Computed values

r2SCAN meta-GGA predicts that Na on Ge's site in diamond-cubic Ge [Fd-3m] (charge -3, Na relaxed off the site, like an interstitial beside a vacancy) (remark: rough, as an atom is too loosely held to be harmonic) has a stretching constant k(Na–Ge) for the nearest Ge among atoms neighboring Na or its starting site of 2.7 eV/Å², a Na–Ge bond-stretching force constant k (2nd–3rd closest Ge among the neighbours of Na and of its original site) of 2.5 eV/Å², a Na–Ge stretching force constant for the 4th nearest Ge among the neighbors of Na and of its initial site of 2.4 eV/Å², a Na–Ge stretching force constant for the 5th nearest Ge among the neighbors of Na and of its initial site of 0.7 eV/Å² and a stretching constant k(Na–Ge) for the 6th–7th nearest Ge among atoms neighboring Na or its starting site of 0.6 eV/Å².